When tetragonal SrCuAs in P4/nmm, #129 is calculated with MS-B86bl, the ΔH_f is -0.7 eV atom⁻¹. We ran SCAN+rVV10 on rhombohedral Sr2TeI2 in R-3m, #166 and found that its reciprocal of the direction-averaged inverse hole effective mass is 0.674 mₑ. We ran LAK on MnRh2In in P4/mmm (+2% biaxial strain in the (001) plane) and found that its net magnetic moment μ is 1.2 μ_B/atom. When TiCoPtAl in F-43m (-2.4% uniaxial strain along [001]) is calculated with r²SCAN+rVV10, the volume is 14 Å³/atom.